First-principles data

formula & space group & method & theoretical band gap [eV] \\
\hline
Y$_{4}$BiAs$_{2}$Te & No. 10 & r2SCAN+rVV10 & 0.00 \\
Rb$_{3}$YU$_{2}$S$_{6}$ (rubidium yttrium uranium sulfide) & No. 12 & hybrid DFT (HSE06) & 0.72 \\
CaCeGeO$_{5}$ & No. 15 & hybrid DFT (HSE06) & 4.25 \\
PuBrF & No. 129 & hybrid DFT (HSE06) & 0.55 \\
CoNiRhPt & I-4m2 & DFT (r2SCAN) & 0.00 \\
Rb$_{5}$O$_{2}$F & No. 63 & r2SCAN+rVV10 & 0.49 \\
Ba$_{3}$Bi$_{2}$Te$_{2}$S$_{4}$ & No. 166 & hybrid DFT (HSE06) & 1.18 \\
SrGeN$_{2}$ & No. 14 & hybrid DFT (HSE06) & 3.94 \\
NbVFe$_{2}$Sb$_{2}$ (niobium vanadium iron antimonide) & No. 6 & hybrid DFT (HSE06) & 0.19 \\
Ba$_{3}$NiRu$_{2}$O$_{9}$ (barium nickel ruthenium oxide) & No. 164 & hybrid DFT (HSE06) & 2.47 \\
SrMoF$_{6}$ (strontium molybdenum fluoride) & No. 149 & hybrid DFT (HSE06) & 2.29 \\
RbK3Cu2P2 & Pm & hybrid DFT (HSE06) & 1.86 \\
RbInUCl$_{6}$ (rubidium indium uranium chloride) & No. 163 & hybrid DFT (HSE06) & 2.95 \\
CuMn5Br12 & C2/m & hybrid DFT (HSE06) & 1.60 \\
BaAgVS$_{4}$ (barium silver vanadium sulfide) & No. 11 & hybrid DFT (HSE06) & 1.83 \\
CeCuMgS$_{3}$ (cerium copper magnesium sulfide) & No. 11 & hybrid DFT (HSE06) & 1.60 \\